According to ωB97X-D3(BJ), gaseous W(CO)4(thf)⁻ (doublet, anion of: tetracarbonyl(tetrahydrofuran)tungsten) has a Hirshfeld charge q(W) of -0.03 e, a Hirshfeld q_min(CO ligand) of -0.31 e, a highest q_Hirshfeld among the carbonyl ligands of -0.26 e, a HPA charge on the THF ligand of 0.15 e, a Hirshfeld spin density on W of 0.39 and a lowest Hirshfeld ligand spin population ρs(CO) of -0.04.